DFT results

Task: estimate the PBEsol+DMFT result for Fe4Co3 in I4/mmm.
Answer: maximum dynamically screened moment of a d shell in the paramagnetic state 2.266 μB and largest unscreened (instantaneous) d-shell local moment 2.589 μB

Task: estimate the HISS+SOC result for Be2Mg3Se4Te in Imm2, No. 44.
Answer: computed bandgap energy 2.6 eV

Task: estimate the CHGNet 0.3.0 (machine-learned potential) result for V5Pd intermetallic in P4/mmm, No. 123 (ε_biax = +0.8% in the (001) plane).
Answer: atomic volume 14 Å3/atom

Q: What does GGA-PBEsol give for Zr4RuRh in P4/mmm?
A: The atomic volume is 19 Å3/atom.

Task: estimate the GGA-PBEsol result for PdAg intermetallic in P2_1/m, No. 11.
Answer: mean distance between the palladium site and the 12 closest atoms 2.800 Å

Q: What does TM give for Mn2Rh3Bi intermetallic in P-3m1, No. 164?
A: The E_f is -0.2 eV atom⁻¹.

Task: estimate the evGW0@PBEsol result for IF5 in Cmc21 (at 2 GPa).
Answer: computed bandgap energy 8.6 eV

Task: estimate the HSE06 hybrid DFT result for InGa2AlAs4 (indium gallium aluminum arsenide) in I-4, No. 82.
Answer: E_f -0.5 eV atom⁻¹